Within r2SCAN+rVV10, the band of the Hf-O stretch of OH bonded to Hf (mixed with the motion of the slab's own bonds; Hf-O stretch of O bonded to Hf and Si; 2 modes per cell) at the reacting site after the step O-Hf(C5H5)2Cl* + H2O → O-Hf(C5H5)2(OH)* + HCl (earlier: HfCp2Cl2 binds at O-H and loses Cl as HCl) on (101)-oriented alpha-cristobalite SiO2 with 4.9 Q3 Si-OH surface sites per nm² (1.6 nm² per periodic cell) (remark: not checked against measurements; the product may have lower forms; less sure, as it couples to atoms that were held) is found to have an infrared intensity (per cell, field normal to the surface) of 11 km/mol.